At the r2SCAN+rVV10 level, a neutral Se vacancy (site 1 of 2) in Cd2Hg3S3Se2 [Imm2] (30-atom cell) shows a calculated widest band gap in the vicinity of the Fermi level of 0.993 eV and a calculated HOMO-LUMO energy gap ΔE_HL of 0.993 eV.